Computed values

* rhombohedral IGZO (InGaZnO4) (space group R3m), uniaxial [11-20] strain of +0.5%: PBE cell volume per atom 12.2 Å³ per atom
* trigonal NbVN2 (space group P3m1): r2SCAN N(E) within ~0.2 eV of E_F 0.476 states/eV per atom, average Fermi velocity 2.783 10⁵ m/s
* trigonal In2AlP3 (space group P3m1): PBEsol bulk modulus B 72 GPa
* orthorhombic Cs2VOF5 (space group Cmcm): PBE+U largest on-site spin moment 0.000 μ_B
* tetragonal SrBaTi2O6 (space group P4/mmm): PBE (remark: doubtful) directionally averaged hole effective mass (harmonic mean) 1.132 m0
* orthorhombic cesium lead bromide (space group Pnma), uniaxial [100] strain of -1%: PBEsol (remark: doubtful: the result may have an error that comes from the set-up or the analysis) average electron effective mass 0.60 m0
* In2GaSe3, sheet, uniaxial ε = +1% along the shortest lattice translation: WC average electron effective mass 0.17 m0
* orthorhombic AgCdVO4 (space group Pnma): PBE+U net magnetic moment μ 0.00 μB per atom